Calculated properties

According to HSE06, HfNiGeSi (space group P4/nmm) has a D(E) averaged from about 0.2 eV below to about 0.2 eV above E_F of 0.353 states/eV per atom.

According to HSE06+D3(BJ), CuO2F (space group C2221) (-3% biaxial strain in the (001) plane, other dimensions held) (remark: doubtful) has a theoretical band gap E_g of 0.3 eV.

At the AM05 level, CsHgTlCl6 (space group P312) shows a theoretical minimum direct band gap of 2.200 eV.

According to PET-OMAD-S+D3(BJ) (machine-learned potential), C12H4Br4O2 (space group P21/c) (external pressure of 2 GPa) (remark: without LO-TO splitting) has an ω_max(Γ) of 3073 cm^-1.

At the r2SCAN+D3(BJ) level, GeClF3 (space group Cmc21) (external pressure of 3 GPa) shows an a-axis lattice constant of 6.842 angstrom, a lattice constant b of 9.904 angstrom, a unit-cell edge length c of 4.587 angstrom, a calculated density of 3.527 g/cm³, an average nearest-neighbour interatomic distance of 1.769 angstrom and an average Ge-site bond length (3 nearest neighbors) of 1.699 angstrom.

At the HSE06 level, K2OsBr6 (space group Fm-3m) (+1% uniaxial strain along [111]) (remark: doubtful: the cells may be in different spin or electronic states, so their differences needn't come from the stated change) shows a maximum local spin moment of 1.619 Bohr magnetons.

When unstrained Cu2HgSnSe4 (tetragonal, I-42m) is measured, the band gap is 0.17 eV. According to r2SCAN, stannite Cu2HgSnSe4 ((001) in-plane biaxial strain of -1.2%) has a theoretical band gap E_g of 0.0 eV.

According to HSE06, the magnesium tin telluride MgSn5Te6 (space group C2/m) has a theoretical minimum direct band gap of 0.614 eV.

According to HSE06, Ag2Ge4O9 (space group Pca21) has a theoretical band gap E_g of 2.1 eV.

At the r2SCAN+D3(BJ) level, AsCl5 (arsenic pentachloride) (space group C2/m) (external pressure of 1.5 GPa) shows an effective mass of electrons of 0.47 m0.

According to PBEsol, the silver phosphide Ag3P11 (space group Cm) (external pressure of 1.5 GPa) has a harmonic average of the effective mass of holes over crystal directions of 0.316 m0.

According to rVV10, Co5CuAl4 intermetallic (space group P4/mmm) (external pressure of 2.5 GPa) has a theoretical band gap E_g of 0.0 eV.

At the PBEsol+SOC level, elpasolite Cs2KCrF6 shows a maximum local spin moment of 2.792 Bohr magnetons and a magnitude of the largest atomic orbital magnetic moment of 0.036 Bohr magnetons.

At the rev-vdW-DF2 level, ordered Zr0.75Ti0.25S2 (space group R-3m) shows a harmonic average of the effective mass of holes over crystal directions of 0.688 m0.

At the r2SCAN level, ordered CdS0.25Te0.75 (space group P-43m) (lattice fixed to that of Hg4STe3) shows an effective mass of electrons of 0.09 m0.

At the HSE03 level, the zirconium nickel antimonide ZrNi4Sb (space group F-43m) shows a net spin moment of 0.2 μB per atom.